[DFT-r2SCAN] Na2HgO2 (I4/mmm), (110) surface, 9.8 Å film: electron affinity = 2.82 eV
[DFT-PBE] Ge5Si7 (#156), P incorporated on the Si sublattice (site 6 of 7), 1 out of 21: substitution energy = 0.48 eV